DFT results

the reaction MoCp(CO)3* → MoCp(CO)2* + CO* on Mo(110) was studied in r2SCAN+rVV10//rev-vdW-DF2 (remark: the same calculation in rev-vdW-DF2 missed its lab check), where its activation barrier from the adsorbed reactant equals 0.49 eV.
Within r2SCAN+rVV10//rev-vdW-DF2, the reaction NH* → H* + N* on Ru(0001) precovered with 9.8 NH per nm² (1.02 nm² cell) (remark: the same calculation in rev-vdW-DF2 missed its lab check on clean surfaces' barriers; the layer rearranges into a higher form than its reference, and a lower one may exist) is found to have an activation barrier from the adsorbed reactant of 1.22 eV, a reverse activation barrier from the separately adsorbed products of 0.85 eV and an energy of the transition state less that on the clean surface, both relative to the gas of 1.19 eV.
the H-transfer step from adsorbed HCOOH to the Co(0001) surface, HCOOH* → HCOO* + H* was studied in optB88-vdW//rev-vdW-DF2 (remark: the same calculation in rev-vdW-DF2 missed its lab check), where its activation barrier from the adsorbed reactant equals 0.37 eV and its energy of the transition state relative to the gas-phase reactant equals -0.32 eV.
the elementary step AlHF2* → AlHF* + F* at the Al/Rh-terminated (110) surface of RhAl was studied in optB88-vdW//rev-vdW-DF2 (remark: the same calculation in rev-vdW-DF2 missed its lab check), where its activation barrier from the adsorbed reactant equals 1.07 eV and its energy of the transition state relative to the gas-phase reactant equals -1.49 eV.
Within RPBE//rev-vdW-DF2, the reaction HMe-amd* → Me-amd* + H* on Rh(111) (HMe-amd: N,N'-dimethylacetamidine, Me-amd: N,N'-dimethylacetamidinate) is found to have an activation barrier from the adsorbed reactant of 0.46 eV and an energy of the transition state relative to the gas-phase reactant of 0.26 eV.
Within RPBE//rev-vdW-DF2, the reaction CH2NH* → CH2* + NH* on Mo/Si-terminated tetragonal MoSi2(110) is found to have an activation barrier from the adsorbed reactant of 1.36 eV and an energy of the transition state relative to the gas-phase reactant of 0.12 eV.
the reaction cyclo[CH2CHCHCHCHCH]* → C6H6* + H* on Si-terminated Mo3Si(110) was studied in r2SCAN+rVV10//rev-vdW-DF2 (remark: the same calculation in rev-vdW-DF2 missed its lab check), where its activation barrier from the adsorbed reactant equals 1.29 eV.
the H-transfer step from adsorbed CHCHCHCHCCHO to the Ir(211) surface, CHCHCHCHCCHO* → CCHCHCHCCHO* + H* was studied in optB88-vdW//rev-vdW-DF2 (remark: the same calculation in rev-vdW-DF2 missed its lab check), where its activation barrier from the adsorbed reactant equals 0.96 eV.